Y3Rh2Au3(10-10) surface [P-62m, #189], 12.3-Å-thick slab; HSE; average DOS within approximately ±0.2 eV of the Fermi level: 0.363 states/eV per atom
AgSeO3 [P2_1/m, #11]; rVV10; average DOS within approximately ±0.2 eV of the Fermi level: 0.706 states/eV per atom